| Crystal | Space group | Theory | Electron effective mass [mₑ] |
|---|---|---|---|
| Hf2SSe3 | Pm | r2SCAN | 0.50 |
| Ga2AlP2As | Cm | optB88-vdW | 0.11 |